Simulation summary

AuRbTe (space group P6₃/mmc, no. 194), substitutional potassium on the rubidium site, 1 in 8 by DFT-r2SCAN -> substitutional energy 0.05 eV
NbVSb4 (space group Cm), Ta substituting for Nb, 1 in 6 by GAM (remark: doubtful: it includes the strain energy of another functional's geometry) -> substitutional energy 0.47 eV
CaCuBi (space group P4/nmm), Sn substituting for Bi, 1 in 8 by MACE-MPA-0 (machine-learned potential) -> substitutional energy -0.10 eV
MgAg2GeO4 (space group I-4, no. 82), Ga_Mg defect, 1 out of 4 by DFT-HSE06 (remark: doubtful: it includes the strain energy of another functional's geometry) -> substitutional energy 2.12 eV
La2Ir4AsP3 (space group P-4m2), Pb substituting for As, 1 in 4 by MS0 (remark: doubtful: it includes the strain energy of another functional's geometry) -> substitutional energy 3.13 eV
AlAs (space group P42/mnm, no. 136), Se_As defect, 1 out of 16 by DFT-HSE06 (remark: doubtful: it includes the strain energy of another functional's geometry) -> substitutional energy 0.82 eV
L12 Au3Cu, W_Au defect, 1 out of 24 by DFT-r2SCAN -> substitutional energy 2.39 eV
CdHgTe2 (space group P3m1), Li substituting for Hg (site 2 of 2), 1 in 8 by r2SCAN+D3(BJ) -> substitutional energy -1.03 eV
TiTaIr2Co4 (space group P4mm), Ru substituting for Ir, 1 in 8 by DFT-r2SCAN -> substitutional energy 0.73 eV
Ti3FeAl3Si2 (space group P31m, no. 157), Ni_Si defect, 1 out of 6 by LAK (remark: doubtful: it includes the strain energy of another functional's geometry) -> substitutional energy -0.13 eV
LuHCl, F substituting for H in a sheet, 1 in 8 by DFT-PBEsol -> substitutional energy -3.44 eV
YCuS2 (space group P212121, no. 19), N_S defect (site 1 of 2), 1 out of 16 by r2SCAN+D3(BJ) (remark: doubtful: it includes the strain energy of another functional's geometry) -> substitutional energy 2.48 eV
NaHgPbSb (space group F-43m), Se substituting for Sb, 1 in 8 by r2SCAN+rVV10 -> substitutional energy -0.63 eV
HfRuPdGa (space group I-4m2, no. 119), Zr_Hf defect, 1 out of 8 by DFT-r2SCAN -> substitutional energy 0.08 eV
SbSeCl, I_Se defect in a sheet, 1 out of 10 by DFT-r2SCAN (remark: doubtful: it includes the strain energy of another functional's geometry) -> substitutional energy 0.61 eV
BiSb5S2Te7 (space group P1, no. 1), Ge_Sb defect (site 2 of 5), 1 out of 10 by rVV10 -> substitutional energy 0.26 eV